Calculations on Sb substituting for W (next to 1 C and 5 N) in NbW3CN3 (Cm) (1 in 9) with GGA-PBEsol yield a near-Fermi-level density of states (DOS, window half-width ≈ 0.4 eV) of 0.364 states/eV per atom.

Calculations on the neutral Al vacancy in TiPdZnAl intermetallic (F-43m) (32 atoms per supercell) with r²SCAN yield an average outward breathing displacement of the defect's nearest neighbours of -0.381 Å and a largest host-atom relaxation distance of 0.734 Å.